Calculated properties

We ran r²SCAN on SnSSe [I41md] (+0.5% uniaxial strain along [110]) and found that its a-axis lattice constant is 7.569 Å, its lattice parameter c is 10.68 Å, its theoretical density is 4.991 g/cc, its average distance from each atom to its closest neighbor is 2.626 Å, its shortest S nearest-neighbour distance is 2.593 Å and its longest S–X distance (X = first-shell neighbor) is 2.611 Å. We ran r²SCAN on half-Heusler TiCoAs [F4̄3m] and found that its electron effective mass is 2.61 m0.